| Compound | System | Theory | Remark | Mean ICOHP of the intact back bonds to Si, Ti before the modification (surface Ti bonded to 1 Br of the added atoms) [eV] | Mean ICOHP of the intact back bonds to Si, Ti after the modification (surface Ti bonded to 1 Br of the added atoms) [eV] |
|---|---|---|---|---|---|
| C54-TiSi2(001), restructured from the clean surface, after adsorbing 5.1 Br per nm² | 1.57 nm² surface cell | r²SCAN+rVV10 | a rebuilt layer, which a real surface needn't reach; from a provisional projection | -1.90 | -1.47 |